DFT results

At the r2SCAN meta-GGA level, triclinic O₅STe in P-1, no. 2 shows a density of 4.12 g/cm3, a formation energy with respect to competing phases of -14 meV atom⁻¹ and an E_coh per atom of 3.98 eV per atom.